Calculated properties

crystal & symmetry & case & functional & remark & result \\
\hline
amorphous In-Ga-Zn-O (In:Ga:Zn = 1:1:2) & - & Zn atom (bonded to 3 O and 1 H; to 4 O without the defect; 1.69 Å from the defect) at an O vacancy with one H 2.1 Å away (charge -1; as H on metal; the missing O was bonded to 1 Ga and 3 Zn; the metals nearest to the vacant site are Ga at 1.5 Å, Zn at 1.7 Å, Zn at 1.8 Å, Zn at 2.0 Å and Zn at 3.3 Å) & r²SCAN & such values missed their lab check; a learned potential made the glass; it may ionize in a larger cell; metals trap two of the electrons, and in HSE06 such forms are almost never as stable as charge +1 & ⁶⁷Zn C_Q -10.4 MHz; electric field gradient asymmetry parameter 0.60 \\
V_O + Cl near the interface of o-Hf0.5Zr0.5O2(100) on amorphous Al2O3 & - & at a depth of 0.0 Å in amorphous Al2O3 from interface 1 & HSE06 & one site in one model; not checked against measurements & energy gain on capture of a free Cl atom (positive if bound) without change of the charge state +1 2.87 eV; energy gain on capture of a free Cl atom (positive if bound) without change of the charge state 0 2.14 eV; energy gain on capture of a free Cl atom (positive if bound) without change of the charge state -1 2.32 eV; energy gain on capture of a free Cl atom (positive if bound) without change of the charge state -2 2.50 eV; binding energy (positive if bound) relative to a free Cl atom (Fermi level at the CBM of orthorhombic Hf0.5Zr0.5O2) 2.34 eV \\
HfO2(-111) (monoclinic, clean surface) & - & surface Hf atom (bonded to 6 O, and to O of the adsorbate; 0.9 Å below the adsorbate-free surface's top heavy atom; one of 3 alike) beside reacted dicobalt hexacarbonyl tert-butylacetylene (rearranged), at a coverage of 0.76/nm² & r²SCAN ΔSCF on r²SCAN+rVV10 geometries & its lab check passed, but had no case like this; other products may be lower; less sure, as electrons probably drifted into a level that the hole pulls down; less sure for a transition metal in a compound & Hf 4f7/2 chemical shift referenced to the substrate's own Hf 4f7/2 line 0.15 eV; ΔBE_final(Hf 4f7/2) vs. substrate peak 0.05 eV \\
amorphous In-Ga-Zn-O (In:Ga:Zn = 2:1:3) & - & In atom (bonded to 6 O; 3.53 Å from the defect) at an O vacancy holding one H (charge -1; as H on metal; the missing O was bonded to 2 In, 1 Ga and 1 Zn; nearest metals In at 1.8 Å, In at 2.2 Å, Ga at 2.4 Å, Zn at 2.8 Å and Zn at 3.4 Å) & LAK on r²SCAN geometries & such values missed their lab check, which had only other elements; a learned potential made the glass; it may ionize in a larger cell; metals trap two of the electrons, and in HSE06 such forms are almost never as stable as charge +1; includes a lasting rearrangement of the glass & ¹¹⁵In C_Q -273 MHz \\
amorphous In-Ga oxide (In:Ga = 1:1) & - & O atom (bonded to 1 In and 2 Ga; 2.67 Å from the defect) at an O vacancy (charge 0; the missing O was bonded to 1 In and 2 Ga; nearest metals In at 1.5 Å, Ga at 1.8 Å, Ga at 2.5 Å, Ga at 3.0 Å and Ga at 3.6 Å) & HSE06 on r²SCAN geometries & such values missed their lab check; a learned potential made the glass & C_Q(¹⁷O) 6.07 MHz \\
hydrogenated amorphous carbon (a-C:H, 36 at.% H, C96H54 cell) & - & reaction C=C + NH3 → C(NH2)-CH of one molecule with one C=C bond, at one 1.34 Å bond picked as typical, with the attacked C bonded to 1 H and 2 C, and the double bond's other C to 3 C at angles of 117° and 126° to the bond & r²SCAN+rVV10 & this method missed its lab check on reaction energies; the glass is a bond-switching model & E(product) − E(empty glass) − E(free molecule) 1.30 eV \\
the reaction ZrCp2Cl2* + AlCl2* → ZrCp2Cl* + AlCl3* on Al-terminated D023-ZrAl3(110) & - & - & harmonic transition-state theory on RPBE//rev-vdW-DF2 & - & log10 k_b (s⁻¹ per site, unit coverages) at 300 °C 7.3 \\
amorphous In-Zn oxide (In:Zn = 2:1) & - & O atom (bonded to 1 In and 2 Zn; 3.84 Å from the defect) at interstitial H (charge +1; as a hydroxyl; nearest metals In at 2.6 Å, In at 2.7 Å, In at 3.0 Å, In at 3.1 Å and In at 3.1 Å) & HSE06 on r²SCAN geometries & such values missed their lab check; a learned potential made the glass; includes a lasting rearrangement of the glass & C_Q(¹⁷O) 1.89 MHz \\
the reaction Si3H8* → SiH3SiH2SiH2* + H* on Si-terminated MnP-type RhSi(011) (axes b < a < c) precovered with 4.4 CH2CHCH2 per nm² & - & 1.58 nm² cell & harmonic transition-state theory on RPBE//rev-vdW-DF2 & a bond is so stretched that an adsorbate may be little more than its pieces; the layer rearranges into a higher form than its reference, and a lower one may exist & log10 k_b (s⁻¹ per site, unit coverages) at 300 °C -8.4 \\
Al substituting for Si at the (211) twin boundary in C11b MoSi2 & - & areal solute density 1/0.85 nm⁻² & r²SCAN & not checked against measurements & free-surface segregation energy ΔE_seg^FS in MoSi2, relative to the solute on a substitutional bulk site, with the solute where cleavage leaves it (negative = segregation favored) 0.08 eV \\
TiSi2 (titanium disilicide) & Cmcm & vacancy-assisted Ca migration, on the Si site, paired with a V_Si, axes a < c < b & PBEsol on r²SCAN geometries & not checked against measurements; activation energies built on it missed their lab check & migration energy along [100] 1.84 eV; upper limit of the migration energy within the (010) plane 1.96 eV; upper bound on the 3D migration barrier 3.30 eV; highest saddle-point energy for solute jumps, relative to the most stable solute–vacancy pair 1.84 eV \\
AlN(0001) after 2.0 HF per nm² adsorb on a surface having three Al–OH and one Al–H2O per four top-layer Al atoms & - & removal of one surface atom as NH3(g), simulation cell with a 1.00 nm² cross-section parallel to the surface & rev-vdW-DF2//r²SCAN+rVV10 & not checked against measurements; a rebuilt layer, which a real surface needn't reach; an upper bound; the polar slab has an unscreened field; the starting surface has a lower form & lowest-energy removal cost among the sites examined, any ligands taken off the surface 0.38 eV \\
rutile GeO2 & P42/mnm & Ga on Ge's site next to Ga on Ge's site, charge 0, spin 1, about Cs symmetry, nucleus: O with 3 Ge at 1.89 to 1.90 Å, 2.61 Å from the atom with the most spin, mean of 2 alike & HSE06 & - & p-projected spin magnetization within the atom's PAW sphere 0.026 electrons \\
Ge(100)(2×1) with two H atoms per dimer (one on each Ge) & - & etch step (*Ge)2(*GeH)GeF + HCl(g) → (*Ge)2GeClF + *GeH2 (HCl breaking the Ge-Ge dimer bond), computational cell spanning 1.28 nm² in the surface plane & transition-state theory on r²SCAN+rVV10 & this method missed its lab check on barriers & decadic logarithm of the barrier-crossing rate constant in s⁻¹ from the adsorbed state at 25 °C -10.7; decadic logarithm of the barrier-crossing rate constant in s⁻¹ from the adsorbed state at 250 °C -0.6; decadic logarithm of the barrier-crossing rate constant in s⁻¹ from the adsorbed state at 600 °C 4.8 \\
O/Ru(0001) at θ = 1/4 ML, hcp hollow sites, (2×2) & - & band of the antisymmetric C-H stretch of CH3 bonded to N (the higher in wavenumber of 2 such; one mode per cell) at the reacting site after the step SiMe3(NMe2) → SiMe3* + NMe2*, cell covering 1.0 square nanometres & GGA-PBEsol & the product may have lower forms & avg. bond length (stretching bonds) 1.104 angstrom \\
Ta_Mo in free-standing monolayer 2H-MoS2 under 2% biaxial compressive strain & - & - & r²SCAN+rVV10 & - & ground-state charge for electron chemical potential at midgap -1 e \\